First-principles data

Re(0001) with 8.6×10¹⁴ cm⁻² O adsorbed on the terrace, etch step *ReO + *O → ReO2(g) (the Re is an adatom, and takes O from the terrace), 1.05 nm² supercell | r²SCAN+rVV10 | ZPE(TS) − ZPE(IS): -0.02 eV